Calculated properties

rev-vdW-DF2 predicts that the band of the antisymmetric stretch of H bonded to Ge and Si (one mode per cell) at the reacting site after the step H* + H* → H2(g) (with both atoms from the first of two neighbouring top atoms that aren't dimerised (SiH-H and GeH-H); each site atom also has an outer H) on Si(001)-(2×1) surface covered with adsorbed hydrogen (slab model with a cell area of 2.4 nm²) (remark: not checked against measurements; the product may have lower forms) has an IR intensity per cell with the field normal to the surface of 6.4 km/mol.
DFT-PBEsol gives the band of the antisymmetric C-H stretch of CH3 bonded to Si (6 modes per cell) at the reacting site after the step O-H* + SiMe3(OEt) → O-SiMe3* + EtOH on amorphous SiO2 surface model (OH coverage = 4.1 nm⁻²) (slab model with a cell area of 1.5 nm²) (remark: not checked against measurements; one small patch, and a learned potential made the glass; the product may have lower forms) an IR intensity per cell with the field normal to the surface of 3.7 km/mol.